- amorphous InGaZnO4, O atom (bonded to 3 In and 1 Ga; 3.31 Å from the defect) at interstitial H (charge -1; as a hydroxyl; nearest metals Zn at 2.1 Å, Ga at 2.4 Å, In at 2.5 Å, Zn at 2.6 Å and Zn at 2.7 Å): r2SCAN meta-GGA (remark: such values missed their lab check; a learned potential made the glass; metals trap two of the electrons, and in HSE06 such forms are almost never as stable as charge +1; includes a lasting rearrangement of the glass) ¹⁷O C_Q 1.44 MHz, asymmetry parameter η of the electric field gradient tensor 0.29